Simulation summary

When GdMnGe (space group Pnma) is calculated with r²SCAN, the maximum on-site magnetic moment is 7.21 μB, the net magnetization is 0.00 T, the unsigned degree of spin polarisation at EF is 0.0 % and the magnetic energy difference ΔE = E_other − EFM (lowest-energy other order) is -108 meV per magnetic atom.